Q: What does HSE06 + Boltzmann transport with a constant mean free path give for delta-NTa [Fm-3m] (r2SCAN structure) (remark: the same calculation in r2SCAN missed its lab check; the lattice has imaginary phonons at 295 K in one or more functionals)?
A: The apparent carrier conc. n_Hall at 295 K (from magnitude of avg. R_H) is 13.5 ×10²² cm⁻³ and the Hall mobility per nm of mean free path at 295 K is 1.00 cm²/(V s).

Task: estimate the HSE06 result for non-defect O atom near the interface of a-InGaZnO4 with an a-SiO2 overlayer (interface model 2) (0.5 Å into the amorphous SiO2 from interface 2, total charge +1, reaction: O-H → H on another O, sought towards the channel's middle) (remark: one path at one site in one model; not checked against measurements).
Answer: back-reaction barrier, E_b,rev 0.11 eV

Q: What does r²SCAN give for polar orthorhombic (space group No. 29, Pca2_1) ZrO2 containing V on 12.5% of cation sites and compensating cation-site vacancies on 3.12% of cation sites (stress-free, one quasi-random Zr27V4O64 cell)?
A: The one third of the trace of the static dielectric tensor at fixed strain is 30.9, the low-frequency dielectric constant along [100], the long axis, at constant strain is 23.5, the ε_b at fixed strain (static) is 31.3 and the static dielectric constant along the polar c axis at fixed strain is 37.8.

Task: estimate the r²SCAN+rVV10 result for W at the Ru(0001)/bilayer graphene coincidence interface (one solute atom per 0.82 nm², matched at 13:16 surface cells, rotated by 13.9°, graphene strained by -1% and -1%) (remark: not checked against measurements; an idealized interface, with no sites tried inside the graphene).
Answer: free-surface segregation energy of a substitutional solute in ruthenium, segregated to the Ru fracture surface (negative if bound) -0.35 eV

Task: estimate the r²SCAN+rVV10 result for AlN in the flat-layer P6_3/mmc-type hexagonal structure (planarity imposed), 33.3% of cation sites occupied by Gd (clamped to the wurtzite phase's (0001) plane at -2% biaxial strain, one quasi-random Al32Gd16N48 cell) (remark: not checked against measurements).
Answer: a-axis lattice constant 3.283 Å and c lattice parameter 5.402 Å

Task: estimate the r²SCAN+rVV10//rev-vdW-DF2 result for the surface reaction Nb(CH3)2_ads → Nb(CH3)_ads + CH3_ads on NbSi2(10-12), Si termination (remark: the same calculation in rev-vdW-DF2 missed its lab check; a bond is so stretched that an adsorbate may be little more than its pieces).
Answer: intrinsic activation energy of the surface step, from the adsorbed reactant 0.11 eV

Task: estimate the rev-vdW-DF2 result for SiCl3OC(CH3)(CHC(CH3)(O)) adsorbed on Si-terminated NiSi2(111) (remark: a lower, chelated state may have been missed).
Answer: minimum adsorbate–surface O–Si distance 1.70 Å, minimum adsorbate–surface C–Si distance 2.03 Å, d_max(C-C) within the adsorbate 1.52 Å, d_max(C-O) within the adsorbate 1.44 Å, d_O–Si of the adsorbed species 1.62 Å and d_max(Si-Cl) within the adsorbate 2.05 Å

Q: What does r²SCAN-D4//PBE0-D3(BJ) give for the gas-phase reaction GaCl2(iPr-amd) → GaCl2 + iPr-amd (iPr-amd: N,N'-diisopropylacetamidinato) (remark: not checked against measurements)?
A: The bond dissociation enthalpy (BDE) at 298 K is 391.3 kJ/mol.

Q: What does HSE06-D3(BJ)//r²SCAN+rVV10 with a CCSD(T) cluster correction give for the reaction PH3(g) → PH2* + H* (dissociative adsorption) at the two atoms of one dimer (bare Si and bare Si) on Cl-terminated Si(001)-(2×1) except at the reaction site (2.36 nm² cell) (remark: r2SCAN+rVV10 missed its lab check on barriers)?
A: The forward reaction barrier from the adsorbed state is 0.90 eV, the TS energy vs. separated reactants is -0.56 eV and the reverse barrier height E_b,rev is 1.98 eV.

Q: What does r²SCAN+rVV10//rev-vdW-DF2 give for SiH2 adsorbed on Si-terminated IrSi(011) (axes b < a < c) (remark: the same calculation in rev-vdW-DF2 missed its lab check; some starts fell apart, so it may be short-lived)?
A: The formation energy referenced to gas-phase SiH4 and H2 is -1.54 eV.

Task: estimate the rev-vdW-DF2 with HSE06 band edges result for potassium incorporated on the silicon sublattice in alpha-N4Si3 [P31c] (on the 6c site with 4 N neighbours at a mean 1.74 Å, with the pure elements as reservoirs) (remark: not converged with the cell's size; not checked against measurements).
Answer: defect formation energy at mid-gap 6.40 eV and favoured charge state with the Fermi energy at the middle of the band gap -1 e

Q: What does PBEsol on r²SCAN+rVV10 geometries give for c-CeO2(100) (fluorite, Fm-3m, free-standing slab, 5 cation layers) (bare) (remark: not checked against measurements)?
A: The surface energy (mean of both faces) is 1.63 J m⁻², the energy relative to the bulk cubic (fluorite, Fm-3m) phase is 599.0 meV per cation and the magnitude of the vacuum-level offset between the two faces is 0.01 eV.